{"formula": "ZrSiO4", "sg": "I41/amd", "case": "F migration by the interstitial mechanism, path: the lowest for long-range travel along one line, charge +1", "xc": "r2SCAN", "remark": "a rival form or path lies close; not checked against measurements", "ΔVm (> 0 if the migration barrier rises under compression) [Å3]": -2.7, "strain derivative of the migration barrier for biaxial strain in the (001) plane (tensile positive) [meV/%]": -26, "lowest (signed) strain coefficient of the migration energy among orientations, under uniaxial tension along [100] [meV/%]": -61, "highest change in migration barrier per unit tensile strain over all orientations, uniaxial stress along [100] [meV/%]": 36}